Formula  Symmetry  Method  Remark  Result
AlAsCaO  P6$_3$mc, no. 186  r²SCAN  -  nearest neighbours (Al–O) 1.75 Å; nearest neighbours (Ca–O) 2.36 Å; nearest neighbours (Al–As) 2.44 Å
Au$_2$Ba$_2$BiSb  P$\bar{6}$m2, no. 187  r²SCAN+rVV10  -  interband ε2 (3 eV) 9.2; interband ε2 (5 eV) 6.7
FeMn$_5$Ta$_6$  Immm, no. 71  r²SCAN  -  magnetic moment 0.00 μB/atom
AsCo$_2$GeSr  I4mm, no. 107  r²SCAN  metallic, and in good metals electrons carry most of the heat  bulk over shear modulus 1.39; longitudinal sound speed 4.54 km/s; transverse sound speed 2.75 km/s; mean sound speed 3.04 km/s; Debye temperature 346 K; minimum lattice thermal conductivity 0.82 W/(m K)
F$_6$InTl$_2$V  P$\bar{1}$, no. 2  r²SCAN+U  -  sizes of spin moments (with spin-orbit coupling, V) 1.53 μB; net spin moment (with spin-orbit coupling) 2.00 μB per formula unit
SrGaBi  Pnma  r²SCAN+rVV10  -  mean Bader charge (Sr) 1.39 e; mean Bader charge (Ga) -0.08 e; mean Bader charge (Bi) -1.31 e
CdCsNaSe$_2$  I$\bar{4}$m2, no. 119  r²SCAN+rVV10  -  electron effective mass 0.23 m_e
MoZn$_5$  Cmmm, no. 65  r²SCAN  -  mean Bader basin volume (Mo) 16.7 Å³; mean Bader basin volume (Zn) 13.5 Å³
Ca8Rh2In  C2  r²SCAN  -  formation energy -0.28 eV/atom
Cl$_6$MgPuTl  P$\bar{3}$1c, no. 163  r²SCAN+U  -  electrons per atom (filled shells, Tl 6s) 2.0; band centre from the valence band top (filled shells, Tl 6s) -3.69 eV; electrons per atom (filled shells, Tl 6p) 0.6; electrons per atom (filled shells, Pu 6d) 1.7; electrons per atom (filled shells, Pu 5f) 5.2; band centre from the valence band top (filled shells, Pu 5f) -0.56 eV
C$_{14}$H$_{26}$CoO$_6$  P$\bar{1}$, no. 2  r²SCAN+rVV10  -  hole mass (along a) 35 m_e
YInSe3  R3m  r²SCAN+rVV10  -  formation energy -1.41 eV/atom
Cl$_4$Pa  I4$_1$/a, no. 88  r²SCAN+rVV10  -  nearest neighbours (Pa–Cl) 2.73 Å
Ag$_2$YZn  Cmcm, no. 63  r²SCAN  -  elastic constant (C11) 73.9 GPa; elastic constant (C12) 67.4 GPa; elastic constant (C13) 64.7 GPa; elastic constant (C22) 128 GPa; elastic constant (C23) 80.9 GPa; elastic constant (C33) 115 GPa
AsCr$_2$O$_6$Tc  P1, no. 1  r²SCAN+U  -  electrons per atom (filled shells, Cr 3d) 4.2; band centre from the valence band top (filled shells, Cr 3d) -2.94 eV; electrons per atom (filled shells, Tc 4d) 4.9; band centre from the valence band top (filled shells, Tc 4d) -3.93 eV; electrons per atom (filled shells, As 4s) 1.5; band centre from the valence band top (filled shells, As 4s) -8.65 eV
Fe$_3$GeV$_2$  P6$_3$/mmc, no. 194  r²SCAN  -  formation energy -0.10 eV/atom